Simulation summary

- monoclinic GaScS3(310) (Cc): r²SCAN E_surf 0.56 J m-2
- cubic ReNbTe (F-43m): r²SCAN magnetization M 0.00 μB/atom
- trigonal Ta4CoMg6LiO18 (P3): r2SCAN+rVV10 cell volume per atom 10.4 Å³ per atom
- orthorhombic RhPtAgO4 (Imma): r²SCAN frequency of the most intense infrared-active mode 531 cm⁻¹, IIR of the most intense line 1252 km/mol per formula unit, summed intensity of all IR-active modes per unit volume 36.14 km/mol per Å³, IR intensity ratio I_max/ΣI 39 %, ω_max(Γ) without LO-TO splitting 625 cm⁻¹
- tetragonal Cu4KTe2S(100) (P4/mmm): PBEsol E_surf 0.29 J m-2
- Ca6Ta7N14 (R-3), (10-11) surface: r²SCAN E_surf 1.27 J m-2
- hexagonal Os4Tc4CN (P-6m2): r²SCAN smallest principal value of the plasma frequency tensor 5.81 eV, highest Drude plasma frequency along any direction 6.15 eV, unscreened plasma frequency along a 6.15 eV, plasma frequency ωp along b 6.15 eV, plasma frequency for light polarized along c 5.81 eV, root-mean-square band velocity at EF 6.25 10⁵ m/s
- brookite titanium(IV) oxide(021): r²SCAN E_vac − E_VBM 7.65 eV; vs observed: TiO2 (anatase, I41/amd): ionisation energy 7.3 eV (valence band maximum relative to vacuum)
- cubic Zn3Zr (Pm-3m), spin-orbit: if heavy: r²SCAN logarithmic moment ω_log of the Eliashberg spectral function at the r2SCAN level, after any spin-orbit correction 12.1 meV, clean-limit London penetration depth (r2SCAN, with any spin-orbit correction) 51 nm, clean-limit coherence length (r2SCAN, with any SOC correction) 195 nm, relative width of the superconducting gap distribution on the Fermi surface in r2SCAN, with any spin-orbit coupling correction 37 %, r2SCAN λ⟨ω²⟩ with spin-orbit correction where applied 132 meV²
- tetragonal Ir2Mg3 (I4/mmm): PBEsol volumetric mass density 9.74 g/cm^3, energy relative to competing phases 76 meV per atom, total density of states (TDOS) at EF 0.36 per eV per atom
- orthorhombic Ni7Co5 (Cmmm): r²SCAN E_f 0.00 eV/atom
- orthorhombic SnPbS2 (Pmc21), temperature: 600, bands: hse06, carriers: electrons, doping: 19: phonons at Γ and the response to a field (r2SCAN+rVV10) εs (AMSET input) 33.9, effective energy of the polar optical phonons 27 meV